Computed values

## O3≡Si• dangling bond near the SiO₂/Si(110) interface, 4.3 Å into the amorphous SiO2 from interface 2, total charge 0, reaction: Si• + HF → Si-F + H
r2SCAN+rVV10 results
remark: one path at one site in one model; the released atom ends up bonded, not free; may include a change elsewhere in the stack; not checked against measurements
ETS relative to neutral DB + HF(g): 0.16 eV
reaction energy for infinitely separated reactants and products: -1.10 eV